Calculated properties

r2SCAN run on Pd5Te (space group Cmmm), neutral oxygen at an interstitial site, 36-atom cell finished: DOS near E_F (about ±0.4 eV) = 0.687 states/eV per atom
N12 run on 1T-TiSe2 (space group P-3m1) finished: DOS near E_F (about ±0.4 eV) = 0.366 states/eV per atom